A 2D form of ordered WS1.5Se0.5 in Cm (3 layers) was studied in PBE+D3(BJ), where its computed Eg (direct) equals 0.916 eV.
Within PBE+D3, the (11-20) surface of InAlSb2 in R3m (6.8 Å film) is found to have a computed Eg (direct) of 0.381 eV.